{"formula": "cubic platinum", "sg": "Fm-3m, No. 225", "case": "S_i diffusion, under 1 bar of S2, as if the solution stayed dilute and no compound formed", "xc": "PBEsol + harmonic transition-state theory on rescaled r2SCAN geometries and vibrations", "remark": "not checked against measurements; run without spin, though r2SCAN would give the crystal moments; the small cell strains the interstitial, raising its energy; the small cell strains the saddle, raising its energy", "log₁₀ of the permeability Φ (atoms m⁻¹ s⁻¹) at 100 °C": -21.4, "log₁₀ of the permeability Φ (atoms m⁻¹ s⁻¹) at 400 °C": -4.1, "log₁₀ of the permeability Φ (atoms m⁻¹ s⁻¹) at 800 °C": 4.0}
{"formula": "tetragonal C1 N1 Ti2", "sg": "I41/amd, No. 141", "case": "O_i diffusion, at rest O takes a site of N and pushes that atom out, in the fastest direction, along [001], under 1 bar of O2, as if the solution stayed dilute and no compound formed", "xc": "r2SCAN+rVV10 + harmonic transition-state theory on rescaled r2SCAN geometries and vibrations", "remark": "not checked against measurements; the lowest interstitial has a host atom off its site, which may take a high barrier to reach; in the undisturbed crystal it would dissolve less, bind to vacancies much more strongly and perhaps move faster; reaching this path from the most stable site may cost more", "log₁₀ of the permeability Φ (atoms m⁻¹ s⁻¹) at 100 °C": -15.8, "log₁₀ of the permeability Φ (atoms m⁻¹ s⁻¹) at 400 °C": -1.0, "log₁₀ of the permeability Φ (atoms m⁻¹ s⁻¹) at 800 °C": 5.9}
{"formula": "Ru2Al3", "sg": "I4/mmm", "case": "C migration by the interstitial mechanism, in the fastest direction, along [001], under 1 bar each of CH4 and H2, as if the solution stayed dilute and no compound formed", "xc": "PBEsol + harmonic transition-state theory on rescaled r2SCAN geometries and vibrations", "remark": "not checked against measurements", "log₁₀ of the permeability Φ (atoms m⁻¹ s⁻¹) at 100 °C": -31.6, "log₁₀ of the permeability Φ (atoms m⁻¹ s⁻¹) at 400 °C": -5.0, "log₁₀ of the permeability Φ (atoms m⁻¹ s⁻¹) at 800 °C": 7.6}